Computed values

We ran r²SCAN molecular dynamics on a knocked-on silicon atom in Si (space group Fd-3m) (PKA bonded to 4 Si, 144-atom supercell, T = 0 K, recoil about 3° off [111] and 3° from the direction to a bonded neighbor, impact parameter 0.1 Å with the Si atom 2.4 Å ahead) and found that its largest single-atom E_kin excluding the struck atom, following a recoil of 6.91 eV is 4.3 eV, its largest single-atom E_kin excluding the struck atom, following a recoil of 8.29 eV is 5.3 eV, its largest single-atom E_kin excluding the struck atom, following a recoil of 9.95 eV is 6.6 eV, its largest single-atom E_kin excluding the struck atom, following a recoil of 11.9 eV is 8.2 eV, its largest single-atom E_kin excluding the struck atom, following a recoil of 13.1 eV is 9.2 eV and its largest single-atom E_kin excluding the struck atom, following a recoil of 14.3 eV is 10.2 eV.